According to DFT (LDA), CoRuGeSi (Pmn2$_{1}$) has a D(E) averaged from about 0.2 eV below to about 0.2 eV above E$_{F}$ of 0.620 states/eV per atom, a spin polarization near the Fermi level of -6.77 % and a maximum site-projected spin moment of 0.309 μB.